Calculations on Ta2CoAl3 (R-3m) with MACE-MPA-0 (machine-learned potential) yield a cell volume per atom of 14.8 Å^3/atom.
With GGA-PBEsol, we obtain for Lu8O8H5F3 (R3m) a polycrystalline P-wave velocity of 4.857 km/s, a transverse elastic wave velocity in the polycrystal of 2.586 km/s and an elastic Debye temperature θD of 377.2 K.
With HSE, we obtain for the (11-20) surface of BaPd2Ga (R-3m) (8.8 Å film) a WF of 3.04 eV.
Calculations on Co16Ni2P9 (P1) (far pair) with r²SCAN (remark: doubtful) yield an electronic density of states near the Fermi level (within about 0.4 eV) of 0.540 states/eV per atom, a spin polarisation near the Fermi level of -45.80 %, a total spin magnetic moment of the cell of 8.384 μ_B, a maximum atom-resolved spin moment of 1.389 μ_B and a pair interaction energy (negative = attractive) of 0.009 eV.
Calculations on substitutional P on the O site (next to 2 Ca and 4 Sr) in SrCaO2 (P4/mmm) (1 out of 16) with vdW-DF-C09 yield a total spin magnetic moment of the cell of 1 μ_B and a maximum atom-resolved spin moment of 0.542 μ_B.
With r²SCAN+SOC, we obtain for RuIrPd (P3m1) an electronic density of states near the Fermi level (within about 0.2 eV) of 1.018 states/eV per atom.
Calculations on a Sr6Sb3O2(101) slab (I4/mmm) (film 9.7 angstroms in thickness) with r²SCAN yield an average distance from each atom to its closest neighbor of 2.704 Å, an extent of the slab's atomic coordinates along the surface normal of 8.959 Å and a shortest interatomic distance of 2.363 Å.
Calculations on a neutral missing F atom in Ag2IrF6 (P-31m) (pure-element reservoirs, 27-atom supercell) with LDA (remark: doubtful: it includes the strain energy of another functional's geometry) yield an energy of formation of 4.63 eV.
Calculations on substitutional Ta on the Zn site in orthorhombic zinc silicon nitride (1 out of 8) with LDA (remark: doubtful) yield a total spin magnetic moment of the cell of 0.950 μ_B and a maximum atom-resolved spin moment of 0.541 μ_B.
With r²SCAN, we obtain for Sr4Bi2Sb (I-42d) an electronic density of states near the Fermi level (within about 0.4 eV) of 0.720 states/eV per atom.
With HSE, we obtain for a neutral Ir-on-W antisite defect (site 2 of 2) in WIrRh2 (Amm2) (pure-element reservoirs, 32-atom supercell) (remark: doubtful: it includes the strain energy of another functional's geometry) an energy of formation of 2.07 eV.
Calculations on substitutional Sn on the Al site (6-fold site) in La3NiAl5 (P-62m) (doped with 20% tin) with GGA-PBEsol yield an electronic density of states near the Fermi level (within about 0.4 eV) of 0.647 states/eV per atom.